Calculated properties

Task: estimate the r2SCAN+rVV10 result for a surface Zn atom (bonded to 3 O, and to N of the adsorbate; 1.1 Å below the adsorbate-free surface's top heavy atom; one of 2 alike) beside intact adsorbed Hf(NMe2)4 on hydroxyl-covered wurtzite-type ZnO(0001) bearing 5.6 bridge-bonded OH groups per square nanometer (0.92 nm⁻² coverage) (remark: the slab has an unscreened polarization field; a bond of the surface opens).
Answer: distance from Zn to its nearest bonded O neighbour 1.99 Å, d_max(Zn–O) 2.03 Å and zinc–nitrogen bond distance to the adsorbate 2.07 Å